Task: estimate the r2SCAN result for HfZr$_2$O (C2/c).
Answer: mean distance from Zr to its 2 nearest neighbours 2.272 Å and mean distance from Hf to its 2 nearest neighbours 2.233 Å